Calculated properties

* SnMoO4 in I41md: r2SCAN mean on site force constant (Sn) 383 N/m, mean on site force constant (Mo) 400 N/m, mean on site force constant (O) 209 N/m
* tetragonal ZnNd₂BaO₅ in No. 140: r2SCAN mean on site force constant (Ba) 95 N/m, mean on site force constant (Nd) 219 N/m, mean on site force constant (Zn) 204 N/m, mean on site force constant (O) 140 N/m
* orthorhombic Sn₂Cs₂O₃ in No. 62: r2SCAN+rVV10 mean on site force constant (Cs) 36 N/m, mean on site force constant (Sn) 255 N/m, mean on site force constant (O) 157 N/m
* trigonal Ag₂SrS₂ in No. 164: r2SCAN mean on site force constant (Ag) 33 N/m, mean on site force constant (Sr) 81 N/m, mean on site force constant (S) 87 N/m
* tetragonal K₂LiN₃H₆ in No. 84: r2SCAN mean on site force constant (K) 43 N/m, mean on site force constant (Li) 63 N/m, mean on site force constant (N) 490 N/m, mean on site force constant (H) 244 N/m
* rhombohedral TaLiTeO₆ in No. 146: r2SCAN mean on site force constant (Li) 57 N/m, mean on site force constant (Ta) 510 N/m, mean on site force constant (Te) 736 N/m, mean on site force constant (O) 250 N/m
* tetragonal HfBaN₂ in No. 129: r2SCAN mean on site force constant (Ba) 78 N/m, mean on site force constant (Hf) 407 N/m, mean on site force constant (N) 187 N/m
* monoclinic NaCo(SO₄)F·2H₂O in No. 11: r2SCAN+U mean on site force constant (Na) 45 N/m, mean on site force constant (Co) 209 N/m, mean on site force constant (H) 269 N/m, mean on site force constant (S) 1217 N/m, mean on site force constant (O) 430 N/m, mean on site force constant (F) 112 N/m